{"compound": "Ta3V2S8", "space_group": "C2/m, No. 12", "method": "PBEsol", "remark": "doubtful: the cell and its end members may not have kept one structure", "energy relative to the composition-weighted average of V5S8 and Ta5S8 in their C2/m forms [meV per atom]": 19.37}